Simulation summary

Crystal & Symmetry & Case & Theory & Remark & Electron affinity [eV] \\
\hline
zinc dibromide(110) surface & I$\bar{4}$2d, no. 122 & 10.2 Å film & GGA-PBEsol & - & 3.95 \\
Br$_{3}$LiSn(010) surface & P2$_{1}$/m, no. 11 & 6.5 Å film & r2SCAN meta-GGA & - & 3.63 \\
thorium nitride fluoride(10$\bar{1}$0) surface & R$\bar{3}$m, no. 166 & 4.6 Å film & r2SCAN+SOC & - & 2.47 \\
FrPbSb(110) surface & C2/m, no. 12 & 8.6 Å film & SG4 & - & 2.93 \\
rubidium calcium chloride(100) surface & P4/mbm, no. 127 & 7.4 Å film & HSE12 & - & 1.49 \\
F$_{6}$MgRa$_{2}$(100) surface & I4/mmm, no. 139 & 8.2 Å film & r2SCAN+D4+SOC & - & 1.11 \\
IrCsS2(11-20) surface & P63/mmc & t_film = 7.5 Å & r2SCAN meta-GGA & - & 2.24 \\
HgNa$_{4}$P$_{2}$(11$\bar{2}$0) surface & R$\bar{3}$m, no. 166 & 12.4 Å film & revTPSS & - & 2.68 \\
GaInSe$_{2}$ & Pmma, no. 51 & 2D slab, 2 layers & HSE12s & - & 4.03 \\
Ga$_{5}$PSb$_{4}$(100) surface & Imm2, no. 44 & 4.2 Å film & HSE06 hybrid DFT & - & 3.64 \\
LaLi$_{2}$NaP$_{2}$(11$\bar{2}$0) surface & P$\bar{3}$m1, no. 164 & 8.6 Å film & HSE06 hybrid DFT & - & 2.32 \\
BaBr$_{2}$H$_{4}$O$_{2}$(001) surface & C2/c, no. 15 & 7.6 Å film & r2SCAN+D3(BJ)-ATM & - & 1.57 \\
Zr2N2S & P-3m1 & (11-20) surface, 3.6 Å film & DFT-LDA & - & 4.27 \\
BaMgO$_{5}$Y$_{2}$(100) surface & Immm, no. 71 & 5.6 Å film & TPSS & - & 1.60 \\
AuBiO$_{2}$(110) surface & P2$_{1}$/m, no. 11 & 9.2 Å film & HISS & - & 4.00 \\
Cs3BAs2 & C2/c & (110) surface, 13.5 Å film & GGA-PBEsol & - & 1.28 \\
potassium manganese chloride(100) surface & P4/mbm, no. 127 & 6.9 Å film & BLYP & not the ground state & 3.36 \\
CsPSSe$_{2}$(110) surface & Immm, no. 71 & 11.4 Å film & DFT-LDA & - & 3.43 \\
CdTe$_{5}$Zn$_{4}$(100) surface & I$\bar{4}$, no. 82 & 4.9 Å film & GGA-PBEsol & - & 3.48 \\
BiGaO3 & Pcca & (001) surface, 19.8 Å film & HSE06 hybrid DFT & - & 2.38 \\
AgNiO2 & - & (100) film, about 10 Å thick (on the ordered crystal's own axes) & r2SCAN meta-GGA & doubtful & 5.21 \\
nickel tantalate(100) surface & P4$_{2}$/mnm, no. 136 & 4.7 Å film & HSE06 hybrid DFT & - & 4.39 \\
KGaSe2 & C2/c & (001) surface, 16.1 Å film & r2SCAN+rVV10 & - & 2.66 \\
GaIn$_{3}$N$_{5}$Sc(100) surface & Imm2, no. 44 & 3.4 Å film & r2SCAN meta-GGA & doubtful: the cells may differ in a second way, such as a distortion that only some of them made, so their differences needn't come from the stated change & 3.69 \\